Q: What does PBEsol on r2SCAN+rVV10 geometries give for Ti-site-substituted BaTiO3 in the perovskite structure (7 Hf per 8 f.u.) (one quasi-random cell, stress-free, space group Pm-3m, pseudocubic axes a ≤ b ≤ c) (remark: this method missed its lab check)?
A: The clamped-ion permittivity ε∞,a is 4.92, the optical dielectric constant along the b axis is 4.92 and the high-frequency relative permittivity parallel to the c axis is 4.92.

Q: What does r2SCAN+rVV10 give for bis(tert-butylimido)bis(dimethylamido)molybdenum adsorbed on a full inhibitor layer of 3-hexyne (bound by hexyne → C6H9* + ½ H2; 3.4 per nm²), less one molecule per cell, on W(110) (clean surface) (1.48 nm² periodic slab model)?
A: The nearest-neighbor distance from the molecule's Mo to inhibitor H is 3.27 Å, the z(Mo, precursor) − z(top heavy atom, undisturbed layer) is 2.7 Å and the net QTAIM (Bader) charge of the adsorbed species is 0.00 e.